DFT results

r2SCAN-D4/SMD//B3LYP-D4 with no outer waters and a literature proton hydration energy predicts that [Pb(H2PO4)(H2O)4]⁺ = [Pb(HPO4)(H2O)3] + H2O + H⁺ (aqueous) (ligand, in any protonation state: phosphate) (remark: the same calculation in ωB97M-V/SMD missed its lab check; the method's mean absolute error on like measurements is 4.0 log units) has a −log₁₀ Ka (T = 25 °C) of 2.2.
ωB97M-V/SMD//B3LYP-D4 with 12 explicit outer waters gives the aqueous equilibrium [TaF(OH)4(H2O)] ⇌ [TaF(OH)5]⁻ + H⁺ (remark: this method missed its lab check; the method's mean absolute error on like measurements is 1.6 log units) a −log₁₀ Ka (T = 25 °C) of 6.6 and a standard Gibbs energy of reaction (ΔrG°) at 25 °C of 37.8 kJ/mol.
LC-ωPBE-D3(BJ)/SMD//B3LYP-D4 with no outer waters and a literature proton hydration energy gives the aqueous equilibrium [Co(C2HO4)(H2O)5]⁺ ⇌ [Co(C2O4)(H2O)4] + H2O + H⁺ (ligand, in any protonation state: oxalate) (remark: the same calculation in ωB97M-V/SMD missed its lab check; the method's mean absolute error on like measurements is 4.1 log units) a −log₁₀ Ka (T = 25 °C) of -2.2.
ωB97M-V/SMD//B3LYP-D4 with no outer waters and a literature proton hydration energy predicts that the acid dissociation [Co(C2H7O7P2)(H2O)4]⁺ ⇌ [Co(C2H6O7P2)(H2O)4] + H⁺ in water (ligand, in any protonation state: 1-hydroxyethane-1,1-diphosphonate) (remark: this method missed its lab check; the method's mean absolute error on like measurements is 4.1 log units) has a −log₁₀ Ka (T = 25 °C) of -3.4 and a standard Gibbs energy of reaction (ΔrG°) at 25 °C of -19.4 kJ/mol.
r2SCAN-D4/SMD//B3LYP-D4 with 12 explicit outer waters gives the aqueous equilibrium [FeCl2(H2O)4] ⇌ [FeCl2(OH)(H2O)]⁻ + 2 H2O + H⁺ (remark: the same calculation in ωB97M-V/SMD missed its lab check; the method's mean absolute error on like measurements is 2.6 log units) a −log₁₀ Ka (T = 25 °C) of 8.1.
PBE0-D3(BJ)/SMD//B3LYP-D4 with no outer waters and a literature proton hydration energy predicts that the deprotonation of [Pt(OH)2(H2O)2] to [Pt(OH)3(H2O)]⁻ and H⁺ in aqueous solution (remark: the same calculation in ωB97M-V/SMD missed its lab check; the method's mean absolute error on like measurements is 4.1 log units) has a −log₁₀ Ka (T = 25 °C) of 10.1.
ωB97M-V/SMD//B3LYP-D4 with 12 explicit outer waters predicts that the deprotonation of [Ni(SO4)(H2O)5] to [Ni(SO4)(OH)(H2O)4]⁻ and H⁺ in aqueous solution (ligand, in any protonation state: sulfate) (remark: this method missed its lab check; the method's mean absolute error on like measurements is 1.6 log units) has a −log₁₀ Ka (T = 25 °C) of 10.7 and a standard Gibbs energy of reaction (ΔrG°) at 25 °C of 60.8 kJ/mol.
ωB97M-V/C-PCM//B3LYP-D4 with no outer waters and a literature proton hydration energy predicts that the protolysis of C7H5O3⁻ in water (C7H5O3⁻ ⇌ C7H4O3²⁻ + H⁺) (ligand, in any protonation state: salicylate) (remark: the same calculation in ωB97M-V/SMD missed its lab check) has a −log₁₀ Ka (T = 25 °C) of 24.8.
ωB97M-V/C-PCM//B3LYP-D4 with no outer waters and a literature proton hydration energy gives the acid dissociation [SnF(H2O)3]⁺ ⇌ [SnF(OH)(H2O)2] + H⁺ in water (remark: the same calculation in ωB97M-V/SMD missed its lab check) a −log₁₀ Ka (T = 25 °C) of -1.4.
LC-ωPBE-D3(BJ)/SMD//B3LYP-D4 with no outer waters and a literature proton hydration energy gives Ag(H2O)5+ = Ag(OH)(H2O) + 3 H2O + H+ (aqueous) (remark: the same calculation in ωB97M-V/SMD missed its lab check; the method's mean absolute error on like measurements is 4.1 log units; a structure keeps a stray imaginary mode) a −log₁₀ Ka (T = 25 °C) of 9.7.
ωB97M-V/C-PCM//B3LYP-D4 with no outer waters and a literature proton hydration energy gives the deprotonation of [CrO2(O2)(H2O)] to [CrO2(O2)(OH)]⁻ and H⁺ in aqueous solution (ligand, in any protonation state: peroxide) (remark: the same calculation in ωB97M-V/SMD missed its lab check) a −log₁₀ Ka (T = 25 °C) of -5.3.
PBE0-D3(BJ)/SMD//B3LYP-D4 with 12 explicit outer waters gives the acid dissociation [Co(OH)(H2O)5]⁺ ⇌ [Co(OH)2(H2O)4] + H⁺ in water (remark: the same calculation in ωB97M-V/SMD missed its lab check; the method's mean absolute error on like measurements is 2.2 log units) a −log₁₀ Ka (T = 25 °C) of 9.0.